* Ag6LaY5 (Cmmm, No. 65): r2SCAN meta-GGA reflectance (450 nm) 37 %, reflectance (550 nm) 40 %, reflectance (633 nm) 53 %, reflectance (650 nm) 54 %
* AlCoMgRh (F-43m, No. 216): r2SCAN meta-GGA reflectance (450 nm) 54 %, reflectance (550 nm) 67 %, reflectance (633 nm) 64 %, reflectance (650 nm) 63 %
* CaLaPd4In2 (P-6m2): r2SCAN meta-GGA reflectance (450 nm) 43 %, reflectance (550 nm) 42 %, reflectance (633 nm) 63 %, reflectance (650 nm) 65 %
* Fe3Ge2Ti2 (R3m, No. 160): r2SCAN meta-GGA reflectance (450 nm) 51 %, reflectance (550 nm) 51 %, reflectance (633 nm) 51 %, reflectance (650 nm) 50 %